According to DFT-PBEsol, neutral S on the Sb site in costibite (CoSbS) (24-atom host supercell) has a mean outward shift of the defect site's first shell of neighbours of -0.138 Å and a largest shift of a host atom of 0.215 Å. At the rev-vdW-DF2 level, a neutral S vacancy (site 1 of 3) in Mo4S3Se4Te (No. 156) (36-atom host supercell) shows a mean outward shift of the defect site's first shell of neighbours of 0.032 Å and a largest shift of a host atom of 0.142 Å. At the DFT-PBE level, a neutral O vacancy (next to 1 Hf and 2 Sn) in HfSnO4 (No. 65) (24-atom host supercell) shows a mean outward shift of the defect site's first shell of neighbours of -0.050 Å and a largest shift of a host atom of 0.155 Å. According to r2SCAN+D3(BJ), a neutral Se vacancy (site 4 of 4) in WSSe (No. 6) (24-atom host supercell) has a mean outward shift of the defect site's first shell of neighbours of -0.069 Å and a largest shift of a host atom of 0.098 Å. At the DFT-PBEsol level, neutral Mg on the Zn site in Mg2ZnO3 (No. 164) (24-atom host supercell) shows a mean outward shift of the defect site's first shell of neighbours of -0.022 Å and a largest shift of a host atom of 0.022 Å. At the DFT-PBEsol level, a neutral Sb vacancy in Li2TaSbO6 (No. 146) (40-atom host supercell) shows a mean outward shift of the defect site's first shell of neighbours of 0.238 Å and a largest shift of a host atom of 0.667 Å. According to DFT-PBE, a neutral K vacancy in KBiF6 (Ia-3) (32-atom cell) has a mean outward shift of the defect site's first shell of neighbours of 0.071 Å and a largest shift of a host atom of 0.118 Å. At the DFT (r2SCAN) level, a neutral Sn vacancy in ordered Sn0.25Si0.75C (No. 215) (64-atom host supercell) shows a mean outward shift of the defect site's first shell of neighbours of 0.001 Å and a largest shift of a host atom of 0.051 Å. According to DFT-PBEsol, a neutral Sn vacancy (site 5 of 5) in ordered Si0.5Sn0.5 (No. 8) (30-atom host supercell) has a mean outward shift of the defect site's first shell of neighbours of -0.802 Å and a largest shift of a host atom of 2.588 Å. According to DFT-PBEsol, neutral Al on the Ga site in ordered Ga0.75Al0.25N (No. 215) (32-atom host supercell) has a mean outward shift of the defect site's first shell of neighbours of -0.048 Å and a largest shift of a host atom of 0.048 Å. According to DFT (r2SCAN), a neutral Sn vacancy in Sr2SnS4 (Ama2) (28-atom cell) has a mean outward shift of the defect site's first shell of neighbours of -0.611 Å and a largest shift of a host atom of 2.684 Å. At the DFT-PBEsol level, a neutral S vacancy (site 2 of 4) in Hg2Zn3S4Se (No. 8) (30-atom host supercell) shows a mean outward shift of the defect site's first shell of neighbours of -0.357 Å and a largest shift of a host atom of 0.599 Å.